{"compound": "TaCrNi6", "space_group": "Pmm2", "method": "r2SCAN", "nearest neighbours (Ni–Ni) [Å]": 2.43, "nearest neighbours (Cr–Ni) [Å]": 2.50, "nearest neighbours (Ta–Ni) [Å]": 2.52}
{"compound": "Fe6CoPd5", "space_group": "Immm", "method": "r2SCAN", "nearest neighbours (Fe–Co) [Å]": 2.52, "nearest neighbours (Fe–Pd) [Å]": 2.60}
{"compound": "tetragonal LaGdP2O8", "space_group": "I-4m2, No. 119", "method": "r2SCAN", "nearest neighbours (P–O) [Å]": 1.54, "nearest neighbours (Gd–O) [Å]": 2.40, "nearest neighbours (La–O) [Å]": 2.43}
{"compound": "orthorhombic BiTl2F5", "space_group": "Immm, No. 71", "method": "r2SCAN", "nearest neighbours (Bi–F) [Å]": 2.26, "nearest neighbours (Tl–F) [Å]": 2.68}
{"compound": "orthorhombic Ca2Sb2O5", "space_group": "Pnma, No. 62", "method": "r2SCAN", "nearest neighbours (Sb–O) [Å]": 1.94, "nearest neighbours (Ca–O) [Å]": 2.36}
{"compound": "rhombohedral ordered Ba0.75Ca0.25Al2", "space_group": "R3m, No. 160", "method": "r2SCAN", "nearest neighbours (Al–Al) [Å]": 2.91, "nearest neighbours (Ca–Al) [Å]": 3.42, "nearest neighbours (Ba–Al) [Å]": 3.43}
{"compound": "monoclinic Al5V4", "space_group": "C2/m, No. 12", "method": "r2SCAN", "nearest neighbours (V–V) [Å]": 2.56, "nearest neighbours (V–Al) [Å]": 2.62}
{"compound": "orthorhombic Co2NiRb2S4", "space_group": "Fmmm, No. 69", "method": "r2SCAN", "nearest neighbours (Ni–S) [Å]": 2.20, "nearest neighbours (Co–S) [Å]": 2.21, "nearest neighbours (Rb–S) [Å]": 3.40}
{"compound": "Sc2Pt3In", "space_group": "P-3m1", "method": "r2SCAN", "nearest neighbours (Sc–Pt) [Å]": 2.78, "nearest neighbours (Pt–In) [Å]": 2.80}
{"compound": "tetragonal PtFeY2C", "space_group": "P4/mmm, No. 123", "method": "r2SCAN", "nearest neighbours (Fe–C) [Å]": 1.84, "nearest neighbours (Y–C) [Å]": 2.47, "nearest neighbours (Y–Pt) [Å]": 3.08}
{"compound": "monoclinic copper fluoroborate", "space_group": "C2/m, No. 12", "method": "r2SCAN+rVV10", "nearest neighbours (B–F) [Å]": 1.34, "nearest neighbours (Cu–F) [Å]": 1.94}
{"compound": "ScHf2TaC4", "space_group": "P2/m", "method": "r2SCAN", "nearest neighbours (Ta–C) [Å]": 2.24, "nearest neighbours (Hf–C) [Å]": 2.28, "nearest neighbours (Sc–C) [Å]": 2.30}
{"compound": "rhombohedral In2DyTlCl6", "space_group": "R3, No. 146", "method": "r2SCAN+rVV10", "nearest neighbours (Dy–Cl) [Å]": 2.61, "nearest neighbours (In–Cl) [Å]": 2.99, "nearest neighbours (Tl–Cl) [Å]": 3.07}
{"compound": "Ba2Mg12Al7", "space_group": "P-3", "method": "r2SCAN", "nearest neighbours (Mg–Al) [Å]": 2.87, "nearest neighbours (Ba–Al) [Å]": 3.57}
{"compound": "monoclinic Mo2FeKO8", "space_group": "C2/c, No. 15", "method": "r2SCAN+U", "nearest neighbours (Mo–O) [Å]": 1.72, "nearest neighbours (Fe–O) [Å]": 1.99, "nearest neighbours (K–O) [Å]": 2.73}
{"compound": "rhombohedral ScCo2SbO6", "space_group": "R3, No. 146", "method": "r2SCAN+U", "nearest neighbours (Sb–O) [Å]": 1.97, "nearest neighbours (Co–O) [Å]": 2.03, "nearest neighbours (Sc–O) [Å]": 2.05}